Calculated properties

## GaAlP2 (space group R3m)
DFT (r2SCAN) results
hole effective mass in the ab plane: 0.45 mₑ
hole eff. mass (c direction): 0.70 mₑ

## tetragonal Ba₄TeSe₃ (space group I4/mmm, tetragonal)
r2SCAN+rVV10 results
hole effective mass in the ab plane: 0.66 mₑ
hole eff. mass (c direction): 0.98 mₑ

## monoclinic NaTl₂InI₄ (space group P2/m, monoclinic)
r2SCAN+rVV10 results
hole effective mass along b: 0.25 mₑ
effective mass of holes at 12° to the c-axis: 0.30 mₑ
hole effective mass at 12° from the normal to the bc plane: 0.36 mₑ

## CoSb2O6 (space group P42/mnm)
r2SCAN+U results
hole effective mass in the ab plane: 13 mₑ
hole eff. mass (c direction): 23 mₑ

## trigonal Sr₂CaSb₂ (space group P3̄m1, trigonal)
r2SCAN+rVV10 results
hole effective mass in the ab plane: 1.1 mₑ
hole eff. mass (c direction): 0.15 mₑ

## orthorhombic AlSbSe₃ (space group Cmc2₁, orthorhombic)
r2SCAN+rVV10 results
effective mass of holes in the a direction: 0.41 mₑ
hole eff. mass (c direction): 2.8 mₑ
hole effective mass along b: 6.4 mₑ

## Ba2CdSe3 (space group Pnma)
r2SCAN+rVV10 results
hole eff. mass (c direction): 0.73 mₑ
effective mass of holes in the a direction: 1.2 mₑ
hole effective mass along b: 3.1 mₑ

## Li3CoGa3O8 (space group R-3m)
r2SCAN+U results
hole effective mass in the ab plane: 1.7 mₑ
hole eff. mass (c direction): 5.7 mₑ